Computed values

- W on Ti's site in amorphous TiSi, mean over sites: DFT (r2SCAN) (remark: not checked against measurements; a learned potential made the glass; some hops differ from the host atom's; sites were chosen for an easy hop of the host's atom) binding energy to a neighbouring Ti vacancy (positive if they attract) -0.07 eV, activation energy of the vacancy hop relative to Ti's own (barrier difference less binding) 0.47 eV
- clean copper (111) surface, RuO4 adsorbed on a full inhibitor layer of 1,3-dimethylimidazol-2-ylidene (bound by IMe → C5H7N2* + ½ H2; 3.4 per nm²), 1.48 nm² supercell: rev-vdW-DF2//r²SCAN+rVV10 (remark: not checked against measurements; the inhibitors move aside, over an unknown barrier) molecular adsorption energy (negative if bound) -2.38 eV